DFT results

HfTa2Pt2S10 (C2/m), +1.5% biaxial strain in the (100) plane; rVV10; density of states within about 0.4 eV of the Fermi energy: 0.347 states/eV per atom; strain energy: 3.600 meV atom⁻¹; average of the two in-plane principal stresses (tension taken as positive): 1.781 GPa
NaGeSb (#160); SevenNet-l3i5+D3(BJ) (machine-learned potential) (remark: doubtful: it relaxed to a cell whose proportions differ from the given one's by over 8%); cell volume per atom: 26.9 Å³ per atom
Li6BiSb (#59), 2/2 superlattice; DFT-PBEsol (remark: doubtful); electron effective mass: 0.36 m_e
LaCoP (#109); r2SCAN+SOC; calculated bandgap: 0.00 eV
ordered Ba0.75Ca0.25 (#123), same cell size and shape as Ba3Sr; DFT (LDA); Fermi-surface average of vF: 2.240 10⁵ m/s
Al5Sb3Se3 (#25); r2SCAN-L; electron effective mass: 0.25 m_e
Ga2NSb (Pmc21), +2.4% uniaxial strain along [100]; PET-OMat-S (machine-learned potential); lowest zone-centre optic mode frequency (negative when imaginary): 54.59 1/cm
TiFe2Co2Au (#44); EAM (force field); Hill-averaged shear modulus GH: 69.94 GPa; Young's modulus (Voigt–Reuss–Hill average): 186.0 GPa; highest Γ-point phonon frequency of the simulation cell: 418.6 1/cm; formation energy referenced to the F-43m phases of TiCo4Au and TiFe4Au: -7.169 meV atom⁻¹; polycrystalline Poisson's ratio ν (Hill average): 0.330; polycrystalline longitudinal sound velocity: 5.263 km s⁻¹
MgLi2SnSSe3 (#8); PET-OMat-S (machine-learned potential); ΔEf: -0.98 eV/atom
Fe2CoIr6 (#162); TM; net magnetization: 0.79 μB per atom
Ga4NP2As (#115); DFT (LDA); calculated direct gap Eg,dir: 0.184 eV
SrCdSn2O6 (#146); DFT-r2SCAN; ΔEf: -2.06 eV/atom
Cu2CdSnSSe3 (#8), ε = +3% along [010], all other strain components zero; HISS; calculated direct gap Eg,dir: 1.231 eV; strain energy: 6.829 meV atom⁻¹; applied uniaxial stress (σ > 0 for tension): 3.042 GPa
Ta3NbAs4S4 (#6); HSE03; density of states within about 0.4 eV of the Fermi energy: 0.493 states/eV per atom
LuScCu2O2S2 (P4mm); DFT-HSE06; calculated direct gap Eg,dir: 2.533 eV
scheelite-type BaWO4 (I41/a), +3% biaxial strain in the (001) plane, other dimensions held; DFT-PBEsol; strain energy: 12.80 meV atom⁻¹; average of the two in-plane principal stresses (tension taken as positive): 3.789 GPa
Rb2HOBr (#11), ε = +1% along [001], all other strain components zero; DFT-PBEsol; strain energy: 0.246 meV atom⁻¹; applied uniaxial stress (σ > 0 for tension): 0.305 GPa
MgLa2SiO6 (#148); r2SCAN+D3(BJ); electron effective mass: 0.83 m_e
ordered Sn0.25Si0.75 (#8); DFT-HSE06; ΔEf: 0.11 eV/atom
Pt2Pd3 (#139); DFT-HSE06 (remark: without LO-TO splitting); maximum zone-center phonon frequency (no LO-TO splitting): 202 1/cm
CdGaSbSe (#160); DFT-HSE06; cell parameter a: 4.335 Å; lattice parameter c: 21.35 Å; density: 5.490 g/cm3; mean nearest-neighbour (NN) spacing: 2.569 Å
VReS3Se (#156); r2SCAN+D3(BJ) (remark: doubtful: a missing or small moment may come from starting with too little spin, or none; without LO-TO splitting); maximum zone-center phonon frequency (no LO-TO splitting): 434 1/cm
Rb2Li2OBr2 (I4/mmm); LC-ωPBE; calculated bandgap: 8.59 eV
Cs3Au2I (#123); DFT-r2SCAN; average ε∞: 4.157; long-wavelength index of refraction (isotropic average): 2.039; Δn (ne − no): -0.009
AgRb2GaF6 (#164); ωB97X; calculated direct gap Eg,dir: 9.946 eV
ScPtPdIn (#216); DFT-r2SCAN; density of states within about 0.2 eV of the Fermi energy: 0.449 states/eV per atom; Fermi-surface average of vF: 7.090 10⁵ m/s
silicon(IV) oxide (#9), ε_biax = -0.8% in the (010) plane; HISS; calculated bandgap: 8.57 eV; vs experiment: unstrained SiO2 (phase not stated): band gap = 9.0 eV (300 K)
HfVS2Se2 (#12); r2SCAN+rVV10; net magnetization: 0.17 μB per atom
Hf3TaCN3 (Pm-3m); SevenNet-l3i5 (machine-learned potential); bulk modulus B: 280 GPa
MgGaPd2 (#225); DFT-HSE06 (remark: without LO-TO splitting); maximum zone-center phonon frequency (no LO-TO splitting): 277 1/cm
Ta6CSb (R-3); MACE-MPA-0 (machine-learned potential); ΔEf: -0.11 eV/atom
CaAg5 (#216); HISS+SOC; density of states within about 0.4 eV of the Fermi energy: 0.332 states/eV per atom